Calculated properties

gas-phase dissociation Fe(CO)4(CNMe)⁻ (in loosely held pieces) → Fe(CO)4 + CNMe⁻ (as loosely held pieces), CNMe: methyl isocyanide by ωB97M-V//ωB97X-D3(BJ) (remark: not checked against measurements; far from the other functionals; the double hybrid and the other functionals disagree; a ground state's spin is unsure) => 0 K dissociation energy 2.58 eV
gas-phase reaction PMe2F → PMe2 + F by ωB97M-V//PBE0-D3(BJ) => DH_298 (bond dissociation enthalpy) 505.7 kJ/mol, free energy change ΔG for the reaction at 298 K, 1 bar 464 kJ/mol, free energy change ΔG for the reaction at 500 K, 1 bar 436 kJ/mol, free energy change ΔG for the reaction at 700 K, 1 bar 408 kJ/mol
aqueous [SiO2F(OH)]²⁻, tetrahedral, singlet by B3LYP-D4/C-PCM with no outer waters => d(Si–F) 1.686 Å, d(Si–O<sub>oxo</sub>) 1.589 Å, Si–OH bond length 1.704 Å
H<sub>3</sub>O⁺-mediated Si–O bond hydrolysis in Si(OSiH<sub>3</sub>)<sub>3</sub>–OSiH<sub>3</sub> (SiO<sub>2</sub> cluster model) in aqueous solution, 3 additional explicit water molecules, 1 M etchant, associative mechanism by r2SCAN-D4/SMD//B3LYP-D4 (remark: this method missed its lab check; probably too high, as the hydronium must stay beside the bond) => reactant-complex free energy at 25 °C, referenced to the free reactants 40.8 kJ/mol, free energy of intermediate 1 (adduct) at 25 °C with respect to the separated reactants 95.5 kJ/mol, Gibbs free energy change from the isolated reactants to the second transition state (hydrogen transfer) at 25 °C 94.7 kJ/mol, ΔG of the second intermediate vs. separated reactants (adduct, 25 °C) 89.2 kJ/mol, Gibbs energy ΔG of the Si–O bond-breaking transition state TS3 at 25 °C referenced to infinitely separated reactants 91.1 kJ/mol, G(product complex) − G(separated reactants) at 25 °C 52.6 kJ/mol
NiAl (space group Pm-3m), slip by [001] on (110), under 2% compressive biaxial strain in the plane by PBEsol on r2SCAN geometries (remark: not checked against measurements) => γ<sub>us</sub> (normal relaxation only) 1267 mJ/m²
amorphous mixed oxide of indium, gallium and zinc in the atomic proportions 4:2:3, O atom (bonded to 4 Zn; 3.35 Å from the defect) at an O vacancy holding one H (charge +1; as H on metal; the missing O was bonded to 1 In, 1 Ga and 2 Zn; nearest metals Zn at 1.9 Å, Zn at 2.0 Å, Ga at 2.9 Å, Ga at 3.0 Å and In at 3.7 Å) by r2SCAN meta-GGA (remark: such values missed their lab check; a learned potential made the glass; includes a lasting rearrangement of the glass) => ¹⁷O C_Q -1.43 MHz, EFG asymmetry parameter η 0.43
GaN (P63mc) with Mg on 6.25% of the Ga sites (2.7×10²¹ cm⁻³), periodic array of neutral dopants, at the undoped r2SCAN lattice, no spin-orbit coupling by TASK on r2SCAN geometries (remark: the same calculation in HSE06 missed its lab check) => shift of the absorption onset to higher energy on adding as many holes to the rigid bands of the undoped host 0.491 eV, conductivity effective mass of the undoped host with the same number of holes in the rigid-band model 1.38 m_0, bare plasma energy for the same number of holes in the rigid bands of the undoped host 1.65 eV
amorphous mixed oxide of indium, gallium and zinc in the atomic proportions 1:3:6, O atom (bonded to 2 In, 1 Ga and 1 Zn; 3.34 Å from the defect) at an O vacancy (charge +2; the missing O was bonded to 1 In, 1 Ga and 1 Zn; nearest metals Ga at 2.3 Å, Zn at 2.4 Å, In at 2.5 Å, Ga at 2.7 Å and Zn at 3.2 Å) by r2SCAN meta-GGA (remark: not checked against measurements; a learned potential made the glass; without the cell's charged background, about 0.2 eV higher per unit of positive charge; with the core hole its sign may differ) => O 1s BE shift (initial state only) vs. mean O BE of the defect-free film 0.02 eV, initial-state contribution to the O 1s binding energy shift, referenced to the same atom with no defect present -0.03 eV
GeSe<sub>2</sub> in non-crystalline form, reaction Se-Se + HF → Se-F + H-Se of one molecule with one Se-Se bond, minimum over the sampled bonds of this type by r2SCAN on r2SCAN+rVV10 geometries (remark: the same calculation in r2SCAN+rVV10 missed its lab check on reaction energies; a learned potential made the glass) => E(product) − E(empty glass) − E(free molecule) 0.89 eV
Zn<sub>2</sub>SiO<sub>4</sub> in non-crystalline form, reaction Si-O + H2O → Si-OH + H-O of one molecule with one Si-O bond, at one 1.65 Å bond picked as typical, with the attacked Si bonded to 4 O, and the leaving O to 1 Si and 2 Zn at angles of 117° and 134° to the bond, with the molecule beside it, before it reacts by r2SCAN+rVV10 (remark: a learned potential made the glass; other bonds change too) => q<sub>Bader</sub>(attacked Si) 3.22 e, Bader effective charge of the departing O atom -1.47 e, net Bader charge on the reacting molecule's O -1.32 e, partial charge (Bader) on the transferred H 0.68 e
CH<sub>3</sub>F on a Si(100)-(2×1) slab whose dimer atoms each carry one Cl, molecular adsorbate, areal density 0.85 nm⁻² by rev-vdW-DF2//r2SCAN+rVV10 (remark: not checked against measurements) => E<sub>ads</sub> (negative for stable adsorption) -0.14 eV
amorphous mixed oxide of indium, gallium and zinc in the atomic proportions 3:2:1, In atom (with a share of the trapped electrons; neighbours O at 2.16, 2.18, 2.21 and 2.37 Å; nearest metal In at 2.92 Å; 2.87 Å from the defect) at interstitial H (charge -1; as a hydroxyl; nearest metals Ga at 2.4 Å, In at 2.8 Å, In at 2.9 Å, In at 3.1 Å and Ga at 3.1 Å) by r2SCAN meta-GGA (remark: such values missed their lab check, which had only other elements; a learned potential made the glass; metals trap two of the electrons, and in HSE06 such forms are almost never as stable as charge +1; includes a lasting rearrangement of the glass) => indium-115 quadrupolar coupling C_Q 188 MHz, EFG asymmetry parameter η 0.77
Mo (space group Im-3m), Sb on Mo's site at the top of the slip by 1/2[11-1] on (112) by r2SCAN meta-GGA => Bader charge on Sb at the site closest to the fault plane -0.50 e, distance between antimony and its closest atom, for Sb on the site nearest the fault plane 2.756 Å, Bader charge of Sb far from the fault -0.51 e, distance between Sb and its closest neighboring atom, far from the fault 2.794 Å, relaxation volume Ω<sub>rel</sub> in the bulk-like region distant from the fault 3.8 Å³
Co interstitial in carbon-doped oxide (SiCOH) with CH3:Si = 2:3, q = +1, midgap Fermi level, mean over the most stable site in each supercell by DD-PBE0 on r2SCAN geometries (remark: not checked against measurements; the glass is a bond-switching model) => E<sub>sol</sub> (ref. free Co atom) -1.52 eV
an O vacancy near the interface of amorphous HfO2 on monolayer MoS2, 4.2 Å into the amorphous HfO2 from interface 1, at a site bonded to 3 Hf, Fermi level at the VBM of monolayer MoS2, against O2 molecules by r2SCAN+rVV10 (remark: one site in one model; a lower structure may be missing; not checked against measurements) => ΔE<sub>f</sub>, charge state +2 1.70 eV
antipolar orthorhombic (Pbca) HfO2 with Gd on 6.25% of the cation sites and Nb on 6.25% of the cation sites, stress-free, one quasi-random Hf28Gd2Nb2O64 cell by r2SCAN+rVV10 (remark: not checked against measurements) => energy above the polar orthorhombic phase (Pca2_1) -18.1 meV per formula unit
H-terminated Si(001)-(2×1) with one Sb atom in the nearest equivalent surface site not bonded to the reaction site, reaction H* + H* → H2(g) (recombinative desorption) at neighbouring atoms of two dimers in one row (Si-H and Si-H), bare Sb (no H), cell area 2.36 nm² by r2SCAN+rVV10 => zero-point energy correction to the activation energy -0.10 eV, change in zero-point energy on reaction to the separated products -0.16 eV
dried a-SiO<sub>2</sub> slab with a free OH coverage of 1.4 nm⁻² and strained Si exposed at the surface, O atom (bonded to C, and to Si of the surface) of intact adsorbed butanal, coverage 0.69 × 10¹⁴ cm⁻² by r2SCAN ΔSCF on r2SCAN+rVV10 geometries (remark: not checked against measurements; one small patch, and a learned potential made the glass; the surface is metastable, as it has a lower form; at best metastable, as a reacted form is lower) => initial-state part of the O 1s shift (relative to O bonded to C in gaseous butanal) 3.55 eV
gaseous ReO2Me⁻, doublet, anion of: methyldioxorhenium by ωB97X-D3(BJ) => q<sub>Hirshfeld</sub>(Re) 0.18 e, net charge on each O atom from Hirshfeld population analysis -0.46 e, charge on the methyl ligand from Hirshfeld population analysis -0.26 e, net Hirshfeld spin population at the Re site 0.87, Hirshfeld spin on each O 0.03, Hirshfeld spin population on CH₃ 0.07
bare Ru(0001), reaction [C5H6O2]H* + Ti(NMe2)4 → [C5H6O2]Ti(NMe2)3* + HNMe2 (Ti(NMe2)4 = tetrakis(dimethylamido)titanium) at a full inhibitor layer of acetylacetone (enol) (bound by Hacac → C5H7O2* + ½ H2; 2.5 per nm²), 1.57 nm² cell, gas at 10 Pa by transition-state theory on optB88-vdW//r2SCAN+rVV10 (remark: not checked against measurements; with estimated vibrations) => log10 of the net turnover frequency in s⁻¹ at 150 °C, neglecting competing reactions -0.4, log10 of the net turnover frequency in s⁻¹ at 250 °C, neglecting competing reactions -1.7, log10 of the net turnover frequency in s⁻¹ at 350 °C, neglecting competing reactions -2.5
amorphous gallium-zinc oxide (5:1 Ga:Zn), O atom (neighbours Ga at 1.82 Å (which has 4 O), Ga at 1.83 Å (4 O), Zn at 2.11 Å (5 O); 2.65 Å from the defect) at an O vacancy (charge +2; the missing O was bonded to 3 Ga; nearest metals Ga at 2.3 Å, Ga at 2.3 Å, Ga at 2.6 Å, Ga at 2.8 Å and Ga at 3.5 Å) by LAK ΔSCF on r2SCAN geometries (remark: not checked against measurements; a learned potential made the glass; without the cell's charged background, about 0.2 eV higher per unit of positive charge) => ΔE<sub>B</sub>(O 1s) with respect to the pristine-film O average -0.23 eV
reaction BH<sub>2</sub>(PH<sub>3</sub>)(g) + e⁻ → BH<sub>2</sub>⁻(g) + PH<sub>3</sub>⁺(g) + e⁻ by r2SCAN-D4//ωB97X-D3(BJ) (remark: not checked against measurements; a ground state's spin is unsure) => thermochemical reaction threshold ΔE(0 K) 10.90 eV
stack of α-In2Se3-type In2S3 (fourfold side up), α-In2Se3-type In2S3 (fourfold side down) and α-In2Se3-type In2S3 (fourfold side up) (bottom to top) in AcBbA BcCaB CbAaC stacking, stacking sequence read from the bottom up, capital letters denote anions by DFT-LDA (remark: not checked against measurements; the LDA lacks long-range dispersion) => interlayer binding energy E<sub>b</sub> per interface 9.71 meV/Å²
an extra Sn atom in amorphous AlN, charge +1, mean over cells by PBEsol on r2SCAN geometries (remark: not checked against measurements; a learned potential made the glass; charge or spin leaves the guest in some cells) => migration barrier over 10 Å from the lowest-energy site 4.32 eV